DFT results

Within HSE, triclinic Ba2Sr2Ge2AsSe7 in P1 (well-separated dopants) is found to have a calculated width of the largest electronic gap close to EF of 0.874 eV and a calculated energy separation between the highest filled and lowest empty states of 0.874 eV. The (001) surface of Pb2SeO4F2 in C2/c (8.3 Å film) was studied in HSE, where its IP equals 7.12 eV. Within GGA-PBEsol, cubic Ag3BiSe4 in P-43m is found to have an electronic density of states near the Fermi level (within about 0.4 eV) of 0.615 states/eV per atom. As_Rh^0 (12-fold site) in hexagonal SrRh6As4 in P-6m2 (33-atom supercell, elemental reference states) was studied in HSE (remark: doubtful: it includes the strain energy of another functional's geometry), where its E_form equals 2.73 eV. Within GGA-PBEsol, tetragonal Cs2AgPbBr6 in I4/m is found to have a ΔHf of -1.24 eV per atom. monoclinic Na2OsRuF12 in C2 was studied in r²SCAN (remark: doubtful: it includes the strain energy of another functional's geometry), where its enthalpy of mixing ΔH_mix from the P312 end members NaRuF6 and NaOsF6 equals 0.065 meV/atom. rhombohedral BiAs3 in R-3m was studied in HSE, where its calculated Eg equals 0.00 eV. Cr9CoIr2 in Immm was studied in PBEsol+DMFT, where its long-time d-shell moment in the paramagnet (maximum over sites) equals 0.787 μB, its max. d-shell μ_inst equals 2.018 μB and its quasiparticle mass enhancement equals 1.542. Within HSE12s, a free-standing 2D crystal of triclinic Sb2S3 in P-1 (layer count 2) is found to have a CBM depth below vacuum of 3.19 eV. Mg_Ti in α-TiAu (1 in every 16 substituted) was studied in GGA-PBEsol, where its substitutional energy equals 0.82 eV. Ta_Y (next to 2 Cu, 3 S and 1 Se) in monoclinic Y4CuSeS2 in P2/m (1 in every 16 substituted) was studied in HSE, where its substitutional energy equals 3.04 eV. tetragonal WFe5Al4 in P4/mmm was studied in HSE12s, where its magnetic moment per atom equals 1.36 μB/atom. Within HSE, the (010) surface of orthorhombic Y6Au5Sn in Cmmm (t_film = 15.2 Å) is found to have an electronic density of states near the Fermi level (within about 0.2 eV) of 0.450 states/eV per atom. The (111) surface of cubic Mg2Rh6C in Fm-3m (t_film = 9.0 Å) was studied in vdW-DF2, where its electronic density of states near the Fermi level (within about 0.2 eV) equals 0.750 states/eV per atom. Within SOGGA11, a neutral Tl vacancy in NiTl2PbO6 in C2 (30-atom cell, from the pure elements) (remark: doubtful: it includes the strain energy of another functional's geometry) is found to have an E_form of 2.60 eV. Au_Rh (site 2 of 2) in monoclinic RhSi2 in C2/m (1 in every 12 substituted) was studied in r²SCAN, where its electronic density of states near the Fermi level (within about 0.4 eV) equals 0.215 states/eV per atom.